Calculated properties

Compound & Space group & Method & Result \\
\hline
LaMo6S8 & R-3 & r²SCAN & mean La Bader volume 21.3 Å³; mean Mo Bader volume 13.3 Å³; mean S Bader volume 22.6 Å³ \\
HoFeSi & P4/nmm & r²SCAN & mean Ho Bader volume 17.2 Å³; mean Fe Bader volume 13.5 Å³; mean Si Bader volume 23.4 Å³ \\
Cu$_{2}$Zn$_{3}$ & Fdd2 & r²SCAN & mean Cu Bader volume 12.9 Å³; mean Zn Bader volume 12.7 Å³ \\
Y$_{4}$V$_{2}$Zn$_{3}$C$_{3}$ & C2/c & r²SCAN & mean Y Bader volume 15.5 Å³; mean V Bader volume 11.2 Å³; mean Zn Bader volume 23.9 Å³; mean C Bader volume 16.0 Å³ \\
VCr2Ga & P42/mmc & r²SCAN & mean V Bader volume 12.0 Å³; mean Cr Bader volume 12.8 Å³; mean Ga Bader volume 16.5 Å³ \\
SrY2Sn2 & P4/mbm & r²SCAN & mean Y Bader volume 23.8 Å³; mean Sr Bader volume 21.3 Å³; mean Sn Bader volume 42.3 Å³ \\
VNi$_{9}$Sn$_{2}$ & P4/mmm & r²SCAN & mean V Bader volume 9.2 Å³; mean Ni Bader volume 11.7 Å³; mean Sn Bader volume 14.8 Å³ \\
Zr$_{2}$Fe$_{3}$Ru & P6$_{3}$/mmc & r²SCAN & mean Zr Bader volume 14.3 Å³; mean Fe Bader volume 14.5 Å³; mean Ru Bader volume 20.2 Å³ \\
YbGa$_{2}$Al$_{2}$ & I4/mmm & r²SCAN & mean Yb Bader volume 17.5 Å³; mean Ga Bader volume 27.4 Å³; mean Al Bader volume 11.5 Å³ \\
C$_{13}$H$_{14}$N$_{2}$O$_{4}$ & P$\bar{1}$ & r2SCAN+rVV10 & mean C Bader volume 8.8 Å³; mean H Bader volume 6.0 Å³; mean O Bader volume 16.7 Å³; mean N Bader volume 12.8 Å³ \\
ZnFeSnO$_{4}$ & P4$_{1}$22 & r2SCAN+U & mean Zn Bader volume 11.2 Å³; mean Fe Bader volume 9.3 Å³; mean Sn Bader volume 9.8 Å³; mean O Bader volume 13.0 Å³ \\
NbMnGe & P$\bar{6}$2m & r²SCAN & mean Nb Bader volume 15.5 Å³; mean Mn Bader volume 12.4 Å³; mean Ge Bader volume 18.2 Å³ \\
ordered Cs$_{0.5}$Rb$_{1.5}$CuAs & Pm & r2SCAN+rVV10 & mean Cs Bader volume 37.0 Å³; mean Rb Bader volume 28.9 Å³; mean Cu Bader volume 23.4 Å³; mean As Bader volume 39.2 Å³ \\
La$_{3}$Pd$_{2}$Zn$_{9}$ & Immm & r²SCAN & mean La Bader volume 22.3 Å³; mean Pd Bader volume 21.4 Å³; mean Zn Bader volume 17.5 Å³ \\
ytterbium oxybromide (YbOBr) & P4/nmm & r2SCAN+rVV10 & mean Yb Bader volume 13.3 Å³; mean O Bader volume 11.6 Å³; mean Br Bader volume 33.5 Å³ \\
Sr$_{4}$Ca$_{3}$Ag & P4/mmm & r²SCAN & mean Sr Bader volume 31.1 Å³; mean Ca Bader volume 60.2 Å³; mean Ag Bader volume 47.0 Å³ \\
Sc$_{5}$ZrGa$_{6}$ & Cmmm & r²SCAN & mean Sc Bader volume 12.2 Å³; mean Zr Bader volume 17.6 Å³; mean Ga Bader volume 24.2 Å³ \\
Pr$_{5}$C$_{2}$Cl$_{9}$ & P$\bar{1}$ & r²SCAN & mean Pr Bader volume 20.4 Å³; mean C Bader volume 14.9 Å³; mean Cl Bader volume 28.6 Å³ \\
SrMnZrN$_{3}$ & P2$_{1}$/m & r²SCAN & mean Sr Bader volume 18.3 Å³; mean Mn Bader volume 9.9 Å³; mean Zr Bader volume 11.6 Å³; mean N Bader volume 17.0 Å³ \\
EuVSi$_{2}$O$_{7}$ & C2 & r2SCAN+U & mean Eu Bader volume 15.6 Å³; mean V Bader volume 7.9 Å³; mean Si Bader volume 2.8 Å³; mean O Bader volume 14.3 Å³ \\
Bi2ZnS4 & C2/m & r²SCAN & mean Bi Bader volume 23.1 Å³; mean Zn Bader volume 12.0 Å³; mean S Bader volume 27.1 Å³ \\
Gd2Co7-type La$_{2}$Ni$_{7}$ & - & r²SCAN & mean La Bader volume 19.3 Å³; mean Ni Bader volume 13.3 Å³ \\
Cs$_{5}$Re$_{2}$N$_{6}$ & C2/c & r2SCAN+rVV10 & mean Cs Bader volume 35.3 Å³; mean Re Bader volume 14.6 Å³; mean N Bader volume 19.5 Å³ \\
Bi$_{3}$SbO$_{7}$ & C222$_{1}$ & r²SCAN & mean Bi Bader volume 18.0 Å³; mean Sb Bader volume 9.1 Å³; mean O Bader volume 14.2 Å³ \\